formula & system & theory & remark & result \\
\hline
CHCCHCHC* fragmentation step giving CCHCHC* + CH* on an Pt(111) slab & - & rev-vdW-DF2 & the saddle has no imaginary mode on a rigid slab & TS bond distance of the cleaving C–C bond 1.92 Å; transition-state net Bader charge of the adsorbate -0.41 e; ZPVE correction to the forward barrier height -0.08 eV \\
scission of surface-bound CH₂CH₂C(O)CHCCCH into surface-bound CH₂CH₂CO and CHCCCH on Ir(100) & - & rev-vdW-DF2 & close to its periodic image, so may depend on the cell's size; the barrier may be too low, as DFT didn't follow the whole path & TS bond distance of the cleaving C–C bond 1.99 Å; transition-state imaginary-mode wavenumber with immobile slab atoms, sign dropped 309 cm^-1; transition-state net Bader charge of the adsorbate -0.93 e; ZPVE correction to the forward barrier height -0.05 eV \\
OC(O)CHCO* fragmentation step giving CHC(O)O* + CO* on an Rh(100) slab & - & rev-vdW-DF2 & - & TS bond distance of the cleaving C–C bond 1.72 Å; transition-state imaginary-mode wavenumber with immobile slab atoms, sign dropped 327 cm^-1; transition-state net Bader charge of the adsorbate -0.81 e; ZPVE correction to the forward barrier height -0.06 eV \\
breakup of surface-bound CCHCHC into adsorbed CHCHC and a C adatom on the (0001) face of ruthenium already carrying 9.8 oxygen atoms per square nanometer & 1.02 nm² cell & rev-vdW-DF2 & the barrier may be too high, as the path starts above the reactants' lowest state & TS bond distance of the cleaving C–C bond 2.13 Å; transition-state imaginary-mode wavenumber with immobile slab atoms, sign dropped 382 cm^-1; transition-state net Bader charge of the adsorbate -0.83 e; ZPVE correction to the forward barrier height -0.06 eV \\
CHC(ads) → CH(ads) + C(ads) on Al-terminated NiAl(100) & - & rev-vdW-DF2 & - & TS bond distance of the cleaving C–C bond 2.28 Å; transition-state imaginary-mode wavenumber with immobile slab atoms, sign dropped 336 cm^-1; transition-state net Bader charge of the adsorbate -3.54 e; ZPVE correction to the forward barrier height -0.05 eV \\
CH$_{2}$CCHCCH* → CH$_{2}$CCHC* + CH* on the Sc/Si-terminated ScSi(010) surface (lattice parameters c < a < b) & - & rev-vdW-DF2 & - & TS bond distance of the cleaving C–C bond 2.12 Å; transition-state imaginary-mode wavenumber with immobile slab atoms, sign dropped 331 cm^-1; transition-state net Bader charge of the adsorbate -3.12 e; ZPVE correction to the forward barrier height -0.09 eV \\
the reaction CHCCHCC* → CHCC* + CHC* on Al/Ir-terminated IrAl(110) precovered with 15.6 Al per nm² & 1.02 nm² cell & rev-vdW-DF2 & the barrier may be too high, as the path starts above the reactants' lowest state; the surface itself rearranges & TS bond distance of the cleaving C–C bond 2.07 Å; transition-state imaginary-mode wavenumber with immobile slab atoms, sign dropped 391 cm^-1; ZPVE correction to the forward barrier height -0.08 eV \\
reaction cyclo[CCCHCHCHCH]* → CCHCHCHCHC* on Mo/Si-terminated tetragonal MoSi2(110) & - & rev-vdW-DF2 & - & TS bond distance of the cleaving C–C bond 2.60 Å; transition-state imaginary-mode wavenumber with immobile slab atoms, sign dropped 151 cm^-1; transition-state net Bader charge of the adsorbate -2.42 e; ZPVE correction to the forward barrier height -0.14 eV \\